DFT results

formula & symmetry & system & functional & remark & result \\
\hline
gas-phase ion-pair formation e⁻ + GeMe3Br → GeMe2Br⁺ + CH3⁻ + e⁻ & - & - & ωB97M-V//ωB97X-D3(BJ) & not checked against measurements & reaction threshold energy from thermochemistry at 0 K 10.17 eV \\
bare Ag(111) & - & ordered monolayer of the phosphonic acid C18H39O3P (R-PO(OH)2 → RPO3H* + ½ H2, R = octadecyl), 3.97 molecules per nm², 2 per cell & rev-vdW-DF2 & this kind of calculation missed its lab check; such tilts were far too large & average cant angle of the tails, measured from the surface normal 47.5 deg \\
Si₄O₅N₂/Si(001) & - & O atom (bonded to 2 Si at 1.62 to 1.65 Å with an angle of 166°; 3.3 Å from the defect's centre; 0.6 Å into the amorphous Si4O5N2 from the interface) at a Si dangling bond (backed by three Si, a centre of the Pb family) with added F (charge 0; 0.9 Å into the Si from the interface) in a stack & r2SCAN ΔSCF on HSE06 geometries & atoms' shifts narrowly missed their lab check; one small model of the interface & O 1s core-level shift relative to the same atom in the defect-free structure -0.06 eV \\
the gas-phase reaction TeI2 + H2O → TeI(OH) + HI & - & - & transition-state theory on ωB97M(2)//PBE0-D3(BJ) & not checked against measurements; the barrier from the reactants' complex may be much higher & base-10 logarithm of the per-molecule reaction rate in s⁻¹ at 200 °C and p(co-reactant) = 100 Pa -13.9; base-10 logarithm of the per-molecule reaction rate in s⁻¹ at 300 °C and p(co-reactant) = 100 Pa -11.0; base-10 logarithm of the per-molecule reaction rate in s⁻¹ at 400 °C and p(co-reactant) = 100 Pa -9.0 \\
β-Si3N4 & P63/m & Cd on Si's site, net spin 1 μB at charge +1 and 2 μB at charge 0 & DD-r2SCAN & the spin is unsure & configuration-coordinate difference ΔQ between the q = +1 and q = 0 equilibrium geometries 4.42 amu^½ Å; maximum ionic displacement between the +1 and 0 charge states 0.78 angstrom \\
gas-phase dissociative ionization e⁻ + GeF(dmamp) → Ge(dmamp)⁺ + F + 2 e⁻ & - & dmamp: 1-dimethylamino-2-methyl-2-propoxo & ωB97M-V//ωB97X-D3(BJ) & not checked against measurements & reaction threshold energy from thermochemistry at 0 K 10.89 eV \\
single W adatom on a 1-ML pseudomorphic Ag overlayer on Ru(0001) & - & - & transition-state theory on PBEsol with r2SCAN+rVV10's prefactor & not checked against measurements; the adatom is metastable, as it's lower once it enters or rearranges the surface; the added element's arrangement is assumed; only a scale, as the barrier is under 3 kT & k_hop per path along the easiest direction (T = 25 °C) 3.2e+11 s⁻¹; k_hop per path along the easiest direction (T = 100 °C) 4e+11 s⁻¹; k_hop per path along the easiest direction (T = 250 °C) 5.3e+11 s⁻¹; k_hop per path along the easiest direction (T = 400 °C) 6.1e+11 s⁻¹ \\
amorphous In-Zn oxide (In:Zn = 5:1) & - & O atom (bonded to 2 In and 1 Zn; 2.75 Å from the defect) at an O vacancy holding two H (charge 0; as two H on metals; the missing O was bonded to 4 In and 1 Zn; nearest metals Zn at 1.7 Å, In at 2.4 Å, In at 2.6 Å, In at 2.7 Å and In at 2.7 Å) & DFT-r2SCAN & not checked against measurements; a learned potential made the glass; with the core hole its sign may differ & O 1s XPS binding energy shift (initial-state approximation) referenced to the mean of all O sites in the defect-free film 0.03 eV; O 1s binding energy shift in the initial-state approximation, relative to the same atom without the defect 0.11 eV \\
amorphous silicon nitride with excess silicon and 13 at.% incorporated H (SiN:H, simulated as Si₅₂N₅₆H₁₆) & - & reaction Si-Si + H2O → Si-OH + H-Si of one molecule with one Si-Si bond, cleaving one typical 2.34 Å bond, attacked Si center with 3 N and 1 Si ligands, leaving Si with 2 N and 2 Si, angles to the bond at the leaving atom 98°, 118° and 121° & rev-vdW-DF2 on r2SCAN+rVV10 geometries & barely checked against measurements; the glass is a bond-switching model; probably about 0.2 eV too low, to judge by coupled cluster on molecules; leaves out any barrier to the bond's final parting & TS energy (relative to the isolated molecule and bare glass) 1.66 eV; activation energy Ea from the lowest-energy pre-reaction state at the bond 0.95 eV \\
Mg₂Ni₃P & R-3m & - & DFT-r2SCAN & not checked against measurements & λep 0.345; transport electron-phonon coupling constant λtr along a 0.355; λtr along the c axis 0.444; ω_log 23.0 meV \\
interstitial Cu at the Σ13 (510)[001] symmetric tilt grain boundary in diamond-cubic Si & - & most stable interstitial site, charge +1, one solute atom per 1.51 nm² & DFT-r2SCAN & not checked against measurements; no finite-size charge correction & segregation energy from interstitial solution in bulk silicon (negative when the solute is bound) -0.50 eV \\
reaction Rh(C2H4)2(acac)* + O* → Rh(C2H4)2* + CH3C(O)2CHC(CH3)O* on Rh(211) & - & acac: acetylacetonate & harmonic transition-state theory on RPBE//rev-vdW-DF2 & a pose with a barely broken bond is lower; only an estimate, as no saddle converged & log10(k_rev/s⁻¹) at 300 °C, per site at unit coverages 4.8 \\
H interstitial in 2:1:3 (In:Ga:Zn) amorphous In-Ga-Zn oxide & - & simulation cell of 162 atoms, sample ID 4 & DD-PBE0 + transition-state theory with r2SCAN prefactors & a learned potential made the glass; the activation energy is too high, to judge by measurements; the highest saddle's energy is only estimated & log10 of the defect diffusion coefficient in cm²/s for charge state +1 at 100 °C -18.0; log10 of the defect diffusion coefficient in cm²/s for charge state +1 at 200 °C -14.4; log10 of the defect diffusion coefficient in cm²/s for charge state +1 at 300 °C -12.1; log10 of the defect diffusion coefficient in cm²/s for charge state +1 at 400 °C -10.6 \\
bare, unpassivated (110) NiAl & - & surface Al atom (bonded to 6 Ni and 2 Al, and to N of the adsorbate; 0.2 Å above the adsorbate-free surface's top heavy atom) beside intact adsorbed HNEtMe, adsorbed at an areal density of 1.08/nm² & r2SCAN ΔSCF on r2SCAN+rVV10 geometries & its lab check passed, but had no case like this; its calibration, in a metal, may not carry over & binding energy Eb of the aluminum 2p3/2 level with respect to the Fermi energy after calibration to one experimental line 72.71 eV \\
an O vacancy in amorphous InGaZnO4 (cooled at 3 K/ps) & - & mean over samples & DD-PBE0 & a learned potential made the glass; not checked against measurements; some of its traps are shallow in r2SCAN, and may ionise in a larger cell & energy of the conduction band minimum relative to the (+2/0) transition level, between each charge state's most favourable site 0.16 eV \\
tungstenite (tungsten disulfide) & P6₃/mmc & Ca(W) & r2SCAN+rVV10 with HSE06 band edges & - & zero-phonon line for hole capture in charge state -2 0.83 eV; reorganization energy for hole capture by the q = -2 defect 0.06 eV; emission FWHM at 300 K for hole capture in charge state -2 0.13 eV \\
bond scission in Ta(CH₃O)₃(NH)* to give Ta(CH₃O)₃* and NH* on the N-terminated ε-TaN(10-11) slab & - & - & optB88-vdW//rev-vdW-DF2 & the same calculation in rev-vdW-DF2 missed its lab check; the saddle has no imaginary mode on a rigid slab & barrier height from the adsorbed reactant to the transition state 0.52 eV \\
NF3 adsorbed on fluorinated monoclinic ZrO2(-111), with 18.0 F per nm² & - & coverage 0.75 per nm², intact & HSE06-D3//r2SCAN+rVV10 & not checked against measurements; the surface is metastable, as it has a lower form & electronic adsorption energy ΔE_ads, exothermic negative -0.23 eV \\
hydroxylated (111) surface of bixbyite In₂O₃ with a bridging OH density of 3.4 nm⁻² & - & band of the umbrella of CH3 bonded to Si (3 modes per cell) at the reacting site after the step O-H* + SiMe3(NMe2) → O-SiMe3* + HNMe2, 1.8 nm² per periodic cell & r2SCAN+rVV10 & such values missed their lab check in r2SCAN+rVV10; noisy force constants; the product may have lower forms & harmonic wave number of the lowest-energy mode in the band 1244 1/cm; upper end of the band's harmonic frequency range 1269 1/cm; band position in the harmonic approximation with the electric vector perpendicular to the surface 1259 1/cm; band position (harmonic, electric vector parallel to the surface) 1249 1/cm \\
aluminum oxide & - & Al knock-on, corundum lattice, primary knock-on atom with 6 bonds to O, 190-atom simulation cell at 0 K, initial velocity along [1 -0.12 -0.88 -0.05], 38° off the direction of a bond partner, impact parameter 0.8 Å for the Al atom 2.7 Å ahead & r2SCAN molecular dynamics & this method missed its lab check in oxides; from the kinematics of one head-on collision with a free atom & E_min of Xe ions to transfer Ed (any surviving defect) 137 eV; electron beam energy threshold for any lasting displacement damage 600 keV \\
interstitial of S within the atomic layer of unsupported monolayer 2H-MoSSe (Janus) & - & - & r2SCAN+rVV10 + SOC & the same atoms are lower as another defect; such values missed their lab check & trap level Et − Ev (0/-) 1.90 eV; trap depth Ec − Et (0/-) -0.31 eV; position of the 0/-1 defect transition level relative to E_vac -3.91 eV \\
methylated amorphous SiO2 (a model of SiOCH), with 2.8 Si-CH3 and 1.4 OH per nm² & - & reaction Ru(dmbd)(CO)3 → Ru(dmbd)(CO)2* + CO (Ru(dmbd)(CO)3 = tricarbonyl(2,3-dimethylbutadiene)ruthenium) at a full inhibitor layer of bis(dimethylamino)dimethylsilane (bound by SiMe2(NMe2)2 + H* → SiC4H12N* + C2H7N; 0.7 per nm²), 1.45 nm² cell & optB88-vdW//r2SCAN+rVV10 & not checked against measurements; a spectator ligand has slipped on or left its metal; one patch of a glass that a learned potential made; the slab may have a lower form & reaction energy from the separated reactants to the separated products 2.06 eV \\
aluminum & Fm-3m & O–vacancy complex, O coordination: 3 Al, incl. E_f(vacancy), O source: O₂ gas & DFT-r2SCAN & not checked against measurements & solution energy E_sol excluding zero-point energy -2.90 eV; zero-point-corrected energy of solution ΔE_sol -2.86 eV \\
polar Pca2_1 Hf₀.₅Zr₀.₅O₂(111) slab between the (0001) faces of two titanium electrodes shorted together & - & 6 cation monolayers, chemically ordered, hcp Ti epitaxially strained to the ferroelectric, atomically sharp interfaces, monodomain, P referenced to the Fm-3m fluorite phase & PBEsol on r2SCAN+rVV10 geometries & not checked against measurements; the electrode is strained by up to 7.9%; an electrode reconstructed & out-of-plane electric field Ez inside the film (negative if antiparallel to P) 0.7 MV/cm \\